Calculated properties

NbS2, sheet by PBE -> lowest optical phonon at the zone centre (negative if imaginary) 218.2 cm⁻¹
PtPd2NiSi4 (Pm), +3% biaxial strain in the (001) plane by PET-OMat-S (machine-learned potential) -> energy relative to the unstrained cell 15.99 meV/atom, mean in-plane stress, positive in tension 5.891 GPa
Cu2CdSnTe4 (I-42m), +1.2% biaxial strain in the (001) plane by PBEsol -> strain normal to the (001) plane -1.557 %
NiAs-type CrTe (P6_3/mmc, hexagonal) by revTPSS (remark: not the ground state) -> magnetic moment 0.00 μB per atom; vs experiment: saturation moment per atom = 1.25 μB
HfZrN (Cmmm, orthorhombic), -2.4% biaxial strain in the (100) plane by PBEsol -> volume 14.9 Å³ per atom
Cd2InGaO5 (P6_3/mmc, hexagonal), +1.6% biaxial strain in the (10-10) plane, other dimensions held by PBE -> mean distance to the nearest neighbour 2.129 Å, shortest distance from O to its first shell of neighbours 1.982 Å, longest distance from O to its first shell of neighbours 2.295 Å
GaAl2P2As (Cm, monoclinic) by RPBE -> electron effective mass 0.28 electron masses
HfSiC2 (R3m) by PBE -> lattice constant a 3.310 Å, lattice constant c 16.79 Å, density 7.211 g/cm³, mean distance to the nearest neighbour 1.976 Å, shortest distance from Hf to its first shell of neighbours 2.108 Å, longest distance from Hf to its first shell of neighbours 2.225 Å
TaNb2VO10 (Pm, monoclinic) by PBE+U -> volume 13.8 Å³ per atom
FeAu7 (Im-3m, cubic) by PBEsol -> theoretical band gap 0.00 eV
BaTaS3 (P6_3/mmc, hexagonal) by revPBE -> bulk modulus 46 GPa
Al4PSb2As (Pmm2), at 4 GPa by B3LYP -> theoretical band gap 1.92 eV
L10 NiPt by r2SCAN -> volume 13.1 Å³ per atom
ScAlO3 perovskite (Pnma), +2.4% biaxial strain in the (001) plane, other dimensions held by PBE -> mean distance to the nearest neighbour 1.962 Å, shortest distance from Al to its first shell of neighbours 1.912 Å, longest distance from Al to its first shell of neighbours 1.987 Å
GaAlNAs (P3m1), -1% biaxial strain in the (0001) plane by SevenNet-0 (machine-learned potential) (remark: without LO-TO splitting) -> highest zone-center phonon 599 cm⁻¹
CaNiPI (R3m) by PBE -> volume 27.4 Å³ per atom